According to r2SCAN, monoclinic CaAuScSe<sub>3</sub> in P2<sub>1</sub>/m, no. 11 has a formation energy per atom of -1.53 eV/atom.
At the r2SCAN level, Ti3NbCo in C2/m shows a formation energy per atom of -0.10 eV/atom.
According to r2SCAN, orthorhombic Eu<sub>2</sub>Cu<sub>5</sub>Al<sub>5</sub> in Pmmm, no. 47 has a formation energy per atom of -0.37 eV/atom.
According to r2SCAN, tetragonal Y<sub>3</sub>Ga<sub>12</sub>Al in P4/mmm, no. 123 has a formation energy per atom of -0.36 eV/atom.
According to r2SCAN, HfTiZn2 in Fm-3m has a formation energy per atom of -0.22 eV/atom.
At the r2SCAN+U+rVV10 level, rhombohedral K<sub>3</sub>NaVBr<sub>6</sub> in R-3m, no. 166 shows a formation energy per atom of -1.69 eV/atom.
According to r2SCAN, rhombohedral Na<sub>4</sub>Rh<sub>3</sub>VS<sub>8</sub> in R-3m, no. 166 has a formation energy per atom of -1.02 eV/atom.
According to r2SCAN, Pd2PtCu in Cmmm has a formation energy per atom of -0.10 eV/atom.